{"formula": "tetragonal BFe2", "sg": "I4/mcm", "case": "Mn_Fe, sublattice concentration 1/16", "xc": "DFT-PBEsol", "substitutional energy [eV]": 0.0}
{"formula": "Ge-I", "case": "P_Ge, sublattice concentration 1/54", "xc": "DFT (LDA)", "remark": "doubtful", "substitutional energy [eV]": 0.2}
{"formula": "monoclinic Mg2STe", "sg": "Cm", "case": "Cl_Te, biaxially strained by +2.4% in the ordered crystal's own (11-20) plane, 1 out of 8", "xc": "MACE-MPA-0 (machine-learned potential)", "substitutional energy [eV]": -1.1}
{"formula": "tetragonal BCa3N3", "sg": "P4/mmm", "case": "C_N (next to 1 B), sublattice concentration 1/12", "xc": "PBE+D3(BJ)", "remark": "doubtful: it includes the strain energy of another functional's geometry", "substitutional energy [eV]": 3.2}
{"formula": "monoclinic InK2NaP2", "sg": "C2/c", "case": "Mg_In, sublattice concentration 1/4", "xc": "PBE+D3(BJ)", "remark": "doubtful: it includes the strain energy of another functional's geometry", "substitutional energy [eV]": 0.1}
{"formula": "cubic Ga4N3P", "sg": "P-43m", "case": "Si_N, sublattice concentration 1/12", "xc": "DFT-PBEsol", "remark": "doubtful: it includes the strain energy of another functional's geometry", "substitutional energy [eV]": 2.4}
{"formula": "rhombohedral Au7Cs4Sn2", "sg": "R-3m", "case": "In_Sn, sublattice concentration 1/4", "xc": "DFT-r2SCAN", "substitutional energy [eV]": 0.0}
{"formula": "rhombohedral AsLi2PZn2", "sg": "R3m", "case": "Si_P, in-plane biaxial strain of +1.2%, (0001) orientation (pseudocubic {111}), 1-in-4 substitution", "xc": "SevenNet-l3i5 (machine-learned potential)", "substitutional energy [eV]": 1.4}
{"formula": "cubic Ba2O6SnTi", "sg": "Fm-3m", "case": "Ta_Sn, sublattice concentration 1/4", "xc": "r²SCAN+rVV10", "remark": "doubtful: it includes the strain energy of another functional's geometry", "substitutional energy [eV]": -3.4}
{"formula": "cubic Ag", "sg": "Fm-3m", "case": "Cd_Ag, sublattice concentration 1/27", "xc": "DFT-PBE", "remark": "doubtful", "substitutional energy [eV]": -0.3}
{"formula": "monoclinic PtSeTe", "sg": "Cm", "case": "Br_Se (site 2 of 3), sublattice concentration 1/9", "xc": "DFT-r2SCAN", "remark": "doubtful: it includes the strain energy of another functional's geometry", "substitutional energy [eV]": 0.5}
{"formula": "rhombohedral Pb4SSe3", "sg": "R-3m", "case": "Bi_Se (site 1 of 2), sublattice concentration 1/12", "xc": "DFT-PBEsol", "substitutional energy [eV]": 2.1}
{"formula": "cubic BaO3Sn", "case": "La_Ba, sublattice concentration 1/8", "xc": "PBE+D3(BJ)", "remark": "doubtful: it includes the strain energy of another functional's geometry", "substitutional energy [eV]": -1.0}
{"formula": "monoclinic O6Si2Ti", "sg": "C2", "case": "P_O (site 3 of 3), sublattice concentration 1/24", "xc": "DFT-r2SCAN", "remark": "doubtful: it includes the strain energy of another functional's geometry", "substitutional energy [eV]": 6.2}
{"formula": "AlB4N4P", "sg": "R3m", "case": "Si substituting for B (site 4 of 4), 1 in 16", "xc": "DFT-PBE", "substitutional energy [eV]": 4.3}
{"formula": "tetragonal N3NbTi2", "sg": "I4/mmm", "case": "Ta_Nb, sublattice concentration 1/5", "xc": "PET-MAD-S 1.6 (machine-learned potential)", "substitutional energy [eV]": 0.0}